First-principles data

| Formula | Space group | Method | Remark | Result |
|---|---|---|---|---|
| Ta1 Zn3 | P6$_{3}$/mmc | vdW-DF2 | - | density of states within about 0.4 eV of the Fermi level 0.362 states/eV per atom |
| Nb11 Ta1 | Immm | MACE-MPA-0 (machine-learned potential) | doubtful: it relaxed to a cell whose proportions differ from the given one's by over 8% | lowest optical phonon at the zone centre (negative if imaginary) 80.89 cm⁻¹ |